First-principles data

La7BiP3S3(3-2-12) surface in R3 / r²SCAN / surface energy 0.61 J/m²
Cs2Te2S(001) surface in Pnma / r²SCAN / surface energy 0.15 J/m²
ScTi2B2N2 in P-6m2 / r²SCAN / volume 9.6 Å³ per atom
La4BiPdSe3 in R3m / r²SCAN+rVV10, from the optical spectrum / plasma energy of the free electrons 3.62 eV
La2TaNbO2N4 in Pmn2_1 / HSE06 / calculated least direct gap 2.11 eV / calculated band gap with spin-orbit coupling 2.10 eV / density 8.00 g/cm³ / energy above competing phases 13 meV/atom
Cu2Ta2Nb2O11 in C2/c / r²SCAN+U / formation energy -2.62 eV per atom
Sn2GeTe3 in P3m1 / r²SCAN+rVV10 / volume 30.3 Å³ per atom
AuCu3-type lanthanum tristannide(221) surface / r²SCAN / work function 3.63 eV
InGaO2 in R-3m / r²SCAN, with independent particles / film's extinction coefficient k at 248 nm 1.06 / film's refractive index n at 248 nm 1.52
La2Nb12W3O37 in C2/m / r²SCAN / volume 13.7 Å³ per atom
VWReB6 in R-3m / r²SCAN+rVV10 / formation energy -0.52 eV per atom
gamma-magnesium silver antimonide / r²SCAN / magnetic moment 0.00 μB per atom